Computed values

In3PAsSb (Cm, no. 8), (010) facet, thickness t = 4.4 Å by WC → ionization energy 5.03 eV
indium phosphide, thin film exposing the (110) face, ~8 Å thick by HSE06 → ionization energy 5.64 eV